At the PBEsol level, a (001)-oriented Au4Cu2Zn3 surface [#12] (film 17.7 angstroms in thickness) shows a work function of 4.7 eV.
At the r2SCAN+D3(BJ)+SOC level, palladium-site tin (site 2 of 2) in D022 TaPd3 [#139] (1 in every 27 substituted) (remark: doubtful: it includes the strain energy of another functional's geometry) shows a substitution energy E_sub of 1.2 eV.